| compound | symmetry | system | functional | remark | result |
|---|---|---|---|---|---|
| monoclinic ordered Ta$_{0.25}$Nb$_{0.75}$As$_{0.25}$P$_{0.75}$ | Cm, No. 8 | - | DFT (PBE) | - | lattice constant a 11.98 Å; lattice constant b 3.365 Å; lattice constant c 6.779 Å; density 7.946 g/cm³; mean distance to the nearest neighbour 2.551 Å; β of the conventional cell 106.4 ° |
| monoclinic titanium tantalum silicide (TiTaSi$_4$) | P2$_1$/m, No. 11 | - | DFT (PBEsol) | - | lattice constant a 7.027 Å; lattice constant b 3.575 Å; lattice constant c 7.057 Å; β of the conventional cell 104.6 ° |
| monoclinic lithium copper iron chloride (Li$_4$CuFeCl$_8$) | C2/m, No. 12 | - | DFT (PBEsol) | - | lattice constant a 11.30 Å; lattice constant b 4.946 Å; lattice constant c 10.35 Å |
| rhombohedral HfZr$_3$C$_3$N | R3m, No. 160 | - | DFT (PBEsol) | - | lattice constant a 3.276 Å; lattice constant c 32.06 Å |
| monoclinic BiSbS$_3$ | C2/m, No. 12 | - | PBE+D3(BJ) | - | lattice constant a 14.21 Å; lattice constant b 3.841 Å; lattice constant c 8.825 Å; density 5.896 g/cm³; mean distance to the nearest neighbour 2.569 Å; β of the conventional cell 93.62 ° |
| Ga3Al3P4Sb2 | Pmm2 | Ge substituting for Al (next to 2 P and 2 Sb), 8.33% Ge | DFT (PBEsol) | - | lattice constant a 4.001 Å; lattice constant b 12.13 Å; lattice constant c 5.650 Å; mean distance from the doped site to its 4 nearest neighbours 2.535 Å; change in volume per atom 0.131 % |
| hexagonal tantalum molybdenum sulfide (TaMoS$_4$) | P-6m2, No. 187 | rhenium-on-molybdenum substitution (Re$_{\mathrm{Mo}}$), doped at 1 in 4, biaxially strained by -1.2% in the (0001) plane | PBE+D3(BJ) | - | lattice constant a 3.188 Å; lattice constant c 11.87 Å; mean distance from the doped site to its 6 nearest neighbours 2.395 Å; change in volume per atom -1.458 % |
| tetragonal barium iron niobium oxide (Ba$_2$FeNbO$_6$) | P4/mmm, No. 123 | fluorine-on-oxygen substitution (F$_{\mathrm{O}}$) (next to 2 Fe), 16.7% F doping | DFT (PBEsol) | not the ground state | lattice constant a 4.060 Å; lattice constant c 8.071 Å; mean distance from the doped site to its 2 nearest neighbours 2.052 Å; change in volume per atom 2.086 % |